{"compound": "LuTlS2", "space_group": "R-3m", "method": "HSE06 hybrid DFT", "calculated electronic band gap [eV]": 1.80}